Simulation summary

Sr-Co-Ir-In compound Sr2CoIrIn4 [Amm2, #38] by HSE06 -> lowest optical phonon frequency at Γ (imaginary shown as negative) 71.93 1/cm
ordered Si0.5Ge0.375Sn0.125 [Cm, #8], -2% isotropic strain within the (001) plane by PET-OMAD-S (machine-learned potential) -> lowest optical phonon frequency at Γ (imaginary shown as negative) 25.13 1/cm
In4GaAs4Sb [I-4m2, #119], -0.75% isotropic strain within the (001) plane by GGA-PBEsol -> lowest optical phonon frequency at Γ (imaginary shown as negative) 32.64 1/cm
N [C2/c, #15], at 6 gigapascals by r2SCAN+D3(BJ) -> lowest optical phonon frequency at Γ (imaginary shown as negative) 116.5 1/cm
GeSi7C2 [R3m], at 2 GPa by r²SCAN -> lowest optical phonon frequency at Γ (imaginary shown as negative) 84.57 1/cm
scandium indium sulfide (ScInS3) [P21/m, #11], uniaxially strained by -0.75% along [010] by HSE06+D3 -> lowest optical phonon frequency at Γ (imaginary shown as negative) 29.68 1/cm
Cs2SeI4 [I4/mmm], +1.2% biaxial strain in the (001) plane by HSE06 -> lowest optical phonon frequency at Γ (imaginary shown as negative) 18.72 1/cm
scandium iridium silicide (ScIrSi3) [I4mm, #107] by GGA-PBEsol -> lowest optical phonon frequency at Γ (imaginary shown as negative) 96.66 1/cm
IrCo7 [Fm-3m] by GGA-PBEsol -> lowest optical phonon frequency at Γ (imaginary shown as negative) 100.7 1/cm
SrCdZn2Si2 [P-3m1] by PET-OMat-S (machine-learned potential) -> lowest optical phonon frequency at Γ (imaginary shown as negative) 65.23 1/cm
barium bismuth tantalum oxide (Ba4BiTaO8) [Cmmm, #65] by r2SCAN+D3(BJ) -> lowest optical phonon frequency at Γ (imaginary shown as negative) -95.03 1/cm, relative permittivity εr (electronic contribution, averaged over directions) 4.554, n_avg (long-wavelength limit, mean over directions) 2.134
zinc palladium arsenide (ZnPd5As) [P4/mmm, #123] by MACE-MPA-0 (machine-learned potential) -> lowest optical phonon frequency at Γ (imaginary shown as negative) 80.92 1/cm
ordered W0.5Mo0.5N [Amm2, #38] by PET-OMat-S (machine-learned potential) -> lowest optical phonon frequency at Γ (imaginary shown as negative) 120.4 1/cm
Pd2PtSn [P4/mmm] by GGA-PBEsol -> lowest optical phonon frequency at Γ (imaginary shown as negative) 101.4 1/cm
yttrium tungsten oxide (Y6WO12) [R-3, #148], uniaxially strained by +2.4% along [0001] by PET-MAD-S 1.6 (machine-learned potential) -> lowest optical phonon frequency at Γ (imaginary shown as negative) 111.4 1/cm
Mo8Al3B [P422] by GGA-PBEsol -> lowest optical phonon frequency at Γ (imaginary shown as negative) 100.3 1/cm